Calculations on hydroxylated rutile SnO2(110), with 4.7 terminal OH and 4.7 bridging OH per nm², after replacing 4.7 OH per nm² by Br (1.29 nm² cell) with r²SCAN+rVV10 (remark: from a provisional projection; sensitive to the slab's thickness) yield a mean Br-Sn ICOHP for added Br bonded to 1 Sn of -4.61 eV and a mean BO(Br–Sn) by ICOBI, added Br bonded to 1 Sn of 0.69.